First-principles data

AgPt2CoAl4 (space group Cmmm)
functional: DFT-PBEsol
formation energy: -0.6 eV per atom

Cr4Zn2CP (space group P-3m1)
functional: DFT (LDA)
remark: doubtful: it includes the strain energy of another functional's geometry
formation energy: 0.0 eV per atom

Pd3InSn2 (space group P-6m2)
functional: DFT-HSE06
remark: doubtful: it includes the strain energy of another functional's geometry
formation energy: -0.6 eV per atom

La5As4Bi (space group I4/mmm)
functional: AM05
remark: doubtful: it includes the strain energy of another functional's geometry
formation energy: -1.4 eV per atom

MgCdHg2Se4 (space group Pmm2)
functional: DFT-PBEsol
formation energy: -0.5 eV per atom

ScAg2BiS4 (space group P2/m)
functional: DFT-PBEsol
formation energy: -0.7 eV per atom

Be2Cd2Se3Te (space group C2)
functional: DFT-r2SCAN
formation energy: -0.7 eV per atom

RaSr2Hg6As6 (space group P-31m)
functional: SCAN
remark: doubtful: it includes the strain energy of another functional's geometry
formation energy: -0.5 eV per atom

CoAsO4 (space group C2/m)
functional: DFT-r2SCAN
remark: doubtful: it includes the strain energy of another functional's geometry
formation energy: -1.3 eV per atom

Mg3BeN2O (space group P4/mmm)
functional: RPA@r²SCAN
formation energy: -1.5 eV per atom

HfSb (space group Fm-3m)
functional: BEEF-vdW
remark: doubtful: it includes the strain energy of another functional's geometry
formation energy: -0.2 eV per atom

VAg6In (space group P4/mmm)
functional: r²SCAN+rVV10
remark: not the ground state
formation energy: 0.1 eV per atom